DFT results

crystal	symmetry	method	result
Hf2Ta2Ru	I4/mmm	r2SCAN meta-GGA	magnitude of the Ta quadrupole coupling constant 1324 MHz; highest NQR transition frequency for Ta 284 MHz; zz component of the Ru electric-field-gradient tensor in its principal axis system -4.87 ×10²¹ V/m²; EFG asymmetry parameter η at the Ru site 0.00; magnitude of the Ru quadrupole coupling constant 54.2 MHz; highest NQR transition frequency for Ru 16.2 MHz
AgHgBr4	C2/m	r2SCAN+rVV10	D(EF) with spin-orbit interaction 0.40 per eV per atom
Ni3Sb2Te2	C2/m	r2SCAN meta-GGA	bulk modulus B0 90 GPa
Tl4Au6S5	P31m	r2SCAN+rVV10	formation enthalpy -0.22 eV atom⁻¹
YNiRuB2	I-4m2	r2SCAN meta-GGA	average atomic basin volume of yttrium from Bader analysis 14.2 Å^3; average atomic basin volume of nickel from Bader analysis 11.7 Å^3; average atomic basin volume of ruthenium from Bader analysis 16.1 Å^3; average atomic basin volume of boron from Bader analysis 11.2 Å^3
Fe5Al	C2/m	r2SCAN meta-GGA	formation enthalpy -0.14 eV atom⁻¹
LaAg(CO3)2	C2/c	r2SCAN meta-GGA	2p-projected electron count per C site in the occupied bands 1.4; centroid of the occupied C 2p PDOS (E_VBM = 0) -6.51 eV; 2p-projected electron count per O site in the occupied bands 4.7; centroid of the occupied O 2p PDOS (E_VBM = 0) -3.71 eV
Y2CO	C2/c	r2SCAN meta-GGA	C_abs/V of a small sphere in water (400–700 nm) 14 μm²/μm³; C_abs/V of a small sphere in water (700–1350 nm) 6.9 μm²/μm³